Computed values

Crystal  Symmetry  Theory  Result
YMg3Ag2  P63/mmc  r²SCAN  Y 4d projected DOS at the Fermi level (states/eV per Y atom) 1.86; Ag 4d projected DOS at the Fermi level (states/eV per Ag atom) 0.055
Zr10Ga3Sb3  P-62m  r²SCAN  interband ε2 at 3 eV 10; interband ε2 at 5 eV 11
Rb3Ta2AsS11  Cc  r2SCAN+rVV10  second-order elastic constant C44 10.2 GPa; second-order elastic constant C55 13.7 GPa; second-order elastic constant C66 14.0 GPa; second-order elastic constant C15 -6.3 GPa; second-order elastic constant C25 -1.9 GPa; second-order elastic constant C35 -2.1 GPa
Ti6CoGe2  P-62m  r²SCAN  ΔEf -0.51 eV atom⁻¹
CaMg2Au2Zn2  R-3m  r²SCAN  second-order elastic constant C11 129 GPa; second-order elastic constant C12 68.6 GPa; second-order elastic constant C13 35.1 GPa; second-order elastic constant C33 65.5 GPa; second-order elastic constant C44 21.7 GPa; second-order elastic constant C14 -0.7 GPa
SrCaPbBr6  P42nm  r2SCAN+rVV10  nearest-neighbour bond length d(Ca–Br) 2.88 Å; nearest-neighbour bond length d(Pb–Br) 3.01 Å; nearest-neighbour bond length d(Sr–Br) 3.02 Å
Mg2Mn3O8  C2/m  r2SCAN+U  net spin moment 0.00 μ_B/atom
Cs3Er3US8  R-3m  r2SCAN+rVV10  number of 5p electrons per cesium atom in filled states 6.0; normalized first moment of the occupied Cs 5p projected density of states about the VBM -9.10 eV; number of 5d electrons per erbium atom in filled states 1.8; number of 6d electrons per uranium atom in filled states 2.4; number of 5f electrons per uranium atom in filled states 2.8; normalized first moment of the occupied U 5f projected density of states about the VBM -0.78 eV